monoclinic HgGa4As4S [Cm], neutral arsenic monovacancy (V_As) (site 4 of 4), 30-atom cell by PBEsol+D3(BJ) -> computed HOMO-LUMO energy gap ΔEHL 0.000 eV
monoclinic SnSi2 [P2/m], nitrogen-on-silicon substitution (N_Si) (site 2 of 4), 1 in 16 by GAM (remark: doubtful: the moment doesn't fit the electron count, so bands are partly filled on this k-mesh) -> computed HOMO-LUMO energy gap ΔEHL 0.000 eV
monoclinic MgZrTa2O8 [P2], phosphorus-on-oxygen substitution (P_O) (site 2 of 4), 1 in 16 by N12 -> computed HOMO-LUMO energy gap ΔEHL 0.322 eV
monoclinic Te3Se4 [C2/m], neutral tellurium monovacancy (V_Te) (site 2 of 2), 35-atom cell by HSE06+D3(BJ) (remark: doubtful: the k-points may have missed a band edge, or a crossing of bands) -> computed HOMO-LUMO energy gap ΔEHL 0.177 eV